DFT results

Calculations on an O(Al)2 dangling-bond defect near the a-Al₂O₃/ML-MoS₂ interface (at a depth of 1.3 Å in amorphous Al₂O₃ from interface 1) with HSE06+D3(BJ) (remark: one site in one model; a metastable level; the defect moves or rebonds away from this site; includes a wider rearrangement of the stack; its depth differs with its charge; this method missed its lab check) yield a transition level above valence band of monolayer MoS2 (+1/0) of 1.02 eV.
With HSE06+D3(BJ), we obtain for (V_O + N) near the interface of monolayer MoS₂ with an overlying amorphous HfO₂ film (at a depth of 1.1 Å in amorphous HfO₂ from interface 1) (remark: one site in one model; a metastable level; the defect moves or rebonds away from this site; this method missed its lab check) a transition level above valence band of monolayer MoS2 (+3/+2) of 0.82 eV.
Calculations on (V_S + F) near the interface of monolayer MoS₂ with an overlying amorphous SiO₂ film (1.5 Å from interface 1, on the MoS₂ monolayer side) with TASK (remark: one site in one model; one charge is only metastable; the same calculation in HSE06 missed its lab check) yield a transition level above valence band of monolayer MoS2 (0/-1) of 1.78 eV.